Calculated properties

ScCu2Zn in P63/mmc was studied in r²SCAN, where its electric field gradient V_zz at Sc equals -1.82 ×10²¹ V/m², its scandium electric field gradient (EFG) asymmetry parameter equals 0.00, its Sc quadrupolar coupling constant C_Q (absolute value) equals 9.66 MHz, its position of the highest-frequency peak in the scandium NQR spectrum equals 2.07 MHz, its electric field gradient V_zz at Cu equals -0.50 ×10²¹ V/m² and its copper electric field gradient (EFG) asymmetry parameter equals 0.00.

Within HSE, C3H5N2NaO4S in P21/c is found to have a theoretical E_g of 6.27 eV.

Within r²SCAN, LaYGa2Al2 in #164 is found to have an imaginary part of the interband dielectric function at 3 eV of 15 and an imaginary part of the interband dielectric function at 5 eV of 9.8.

Within r²SCAN, BaAu2GaSn in #129 is found to have an unscreened free-carrier plasma energy ħω_p of 4.51 eV, a lowest principal unscreened plasma frequency of 2.44 eV, a position of the lowest plasmon resonance of 10.85 eV, a LSPR quality factor −ε′/ε″ (λ = 633 nm) of 0.46, an α_s (opaque sample) of 36 % and a luminous transmittance T_lum for a 10 nm thin film of 27 %.

Within r²SCAN, YCo2As2 in #129 is found to have an average atomic basin volume of yttrium from Bader analysis of 14.6 Å³, an average atomic basin volume of cobalt from Bader analysis of 13.0 Å³ and an average atomic basin volume of arsenic from Bader analysis of 18.4 Å³.

KLiNbBr6 in C2/c was studied in r2SCAN+rVV10 shifted to the HSE06 gap, where its refractive index at 589 nm at 35° to the c axis equals 1.91, its index of refraction along b at a wavelength of 589 nm equals 1.93 and its real part of the refractive index at 589 nm with the electric field 35° off the a axis equals 1.94.

Within r²SCAN, half-Heusler LuNiBi in F-43m is found to have a n(Lu 5d) per atom summed over filled states of 2.3, a n(Lu 4f) per atom summed over filled states of 14, a band center ε_4f − E_VBM of occupied Lu states of -5.26 eV, a n(Ni 3d) per atom summed over filled states of 9.0, a band center ε_3d − E_VBM of occupied Ni states of -2.07 eV and a n(Bi 6s) per atom summed over filled states of 1.6.

Within r2SCAN+U+rVV10, Li2Fe2Cl7 in C2/m is found to have a distance between the nearest iron and chlorine atoms of 2.24 Å and a distance between the nearest lithium and chlorine atoms of 2.54 Å.

Within r²SCAN, Ni6In2C in #225 is found to have an imaginary part of the interband dielectric function at 3 eV of 8.9 and an imaginary part of the interband dielectric function at 5 eV of 8.0.

Tl6SnCl8 in #148 was studied in r2SCAN+rVV10, where its volume per atom equals 31.0 Å3/atom.

Ba2Au6ZnGa in #166 was studied in r²SCAN, where its electric field gradient V_zz at Ba equals -3.18 ×10²¹ V/m², its barium electric field gradient (EFG) asymmetry parameter equals 0.00, its Ba quadrupolar coupling constant C_Q (absolute value) equals 18.1 MHz, its position of the highest-frequency peak in the barium NQR spectrum equals 9.07 MHz, its electric field gradient V_zz at Zn equals -6.15 ×10²¹ V/m² and its zinc electric field gradient (EFG) asymmetry parameter equals 0.00.

Within r²SCAN, PdCu2Au in #59 is found to have a volume per atom of 13.8 Å3/atom.

ScTaCoRu in #99 was studied in r²SCAN, where its n(Sc 3d) per atom summed over filled states equals 1.9, its normalized first moment of the occupied Sc 3d projected density of states about E_F equals -2.10 eV, its n(Ta 5d) per atom summed over filled states equals 3.9, its normalized first moment of the occupied Ta 5d projected density of states about E_F equals -3.13 eV, its n(Co 3d) per atom summed over filled states equals 7.8 and its normalized first moment of the occupied Co 3d projected density of states about E_F equals -2.43 eV.

Within r2SCAN+rVV10, SnIrSe4 in #12 is found to have an electric field gradient V_zz at Sn of -7.76 ×10²¹ V/m² and a tin electric field gradient (EFG) asymmetry parameter of 0.49.

Sr4Ag3Zn in #25 was studied in r²SCAN, where its mean Bader charge on strontium atoms equals 1.27 e, its mean Bader charge on silver atoms equals -1.32 e and its mean Bader charge on zinc atoms equals -1.09 e.

Within r²SCAN, K2Pt(CN)4 (potassium tetracyanoplatinate(II)) in #56 is found to have a theoretical E_g of 2.39 eV.